First-principles data

According to PBEsol, orthorhombic intermetallic MoAg (space group Cmmm) has an energy of formation of 0.47 eV per atom.